tetragonal CoAu2Ni2 in I4mm, #107
functional: HSE12
theoretical energy gap: 0.00 eV

NiAu2Sn4 in R-3m
functional: LDA
theoretical energy gap: 0.00 eV

Pt9AuSn2 in P4/mmm, +3% biaxial strain in the (001) plane
functional: HSE06
theoretical energy gap: 0.00 eV

hexagonal CaAg2Ga3 in P6/mmm, #191, on the lattice of SrAg2Ga3
functional: PBEsol
theoretical energy gap: 0.00 eV

Ni3Pb in Pm-3m, on the lattice of Pd3Pb
functional: PBEsol
theoretical energy gap: 0.00 eV

tetragonal LaAu4Sn3 in P4/mmm, #123
functional: HSE06
theoretical energy gap: 0.00 eV

monoclinic Bi2YS4Cl in C2/m, #12, on the lattice of Bi2InS4Cl
functional: DSH
theoretical energy gap: 2.61 eV

rhombohedral B2AsBi in R3m, #160
functional: LDA
theoretical energy gap: 0.31 eV